DFT-r2SCAN predicts that MgSi₂ in R3̄m, #166 (using the MgGe₂ cell parameters) has a basal-plane ρλ of 26.08 10⁻¹⁶ Ω m² and a ρλ figure of merit for c-axis transport of 14.25 10⁻¹⁶ Ω m². DFT-HSE06 gives Mg2CuAlSe4 in I-42m a calculated bandgap of 2.72 eV. DFT-HSE06 gives Ba₂RuAlO₆ in Fm3̄m, #225 (remark: not the ground state) a net magnetization of 0.30 μB per atom. HISS predicts that Pd₂InF₈ in C2/m, #12 (uniaxial strain ε = -0.5% along [010]) has a density of states N(E) averaged over approximately E_F ± 0.4 eV of 0.106 states/eV per atom, a strain energy of 0.154 meV per atom and a stress along the uniaxial loading direction (positive for tension) of -0.687 GPa.